At the r²SCAN+SOC level, V4Mn3Ir (space group Pmmm) shows an Ir orbital moment for magnetization along the b axis of 0.090 μB and an orbital moment of Ir for a-axis magnetisation of 0.076 μB.
At the r²SCAN+SOC level, Ni2RhPt3 (space group P4/mmm) shows a m_orb(Ni) for M ∥ c of 0.056 μB, a m_orb(Rh) for M ∥ c of 0.060 μB, a μ_orb of Ni (spins ∥ [110]) of 0.020 μB and a μ_orb of Rh (spins ∥ [110]) of 0.039 μB.
According to r²SCAN+SOC, Ti5CoAs2 (space group I4/mcm) has a m_orb(Co) for M ∥ c of 0.031 μB.
At the r²SCAN+SOC level, TiMnSb (space group Pnma) shows an orbital moment of Mn for a-axis magnetisation of 0.033 μB, a Ti orbital moment for magnetization along the b axis of -0.017 μB and a Mn orbital moment for magnetization along the b axis of 0.030 μB.
At the r²SCAN+SOC level, MnNi3Zn2 (space group P4/mmm) shows a m_orb(Mn) for M ∥ c of 0.015 μB and an orbital moment of Mn for a-axis magnetisation of 0.014 μB.
According to r²SCAN+SOC, Cr2Ni9Al (space group P4/mmm) has a m_orb(Cr) for M ∥ c of 0.004 μB and an orbital moment of Cr for a-axis magnetisation of 0.003 μB.
According to r²SCAN+SOC, WNi3Rh2 (space group Cmmm) has an orbital moment of Rh for a-axis magnetisation of 0.004 μB and a m_orb(Rh) for M ∥ c of 0.003 μB.
According to r²SCAN+SOC, Mn2TiS4 (space group C2/m) has a Mn orbital moment for magnetization along the b axis of 0.005 μB and an orbital moment μL of Mn for spins parallel to [0.48 0 1] of 0.005 μB.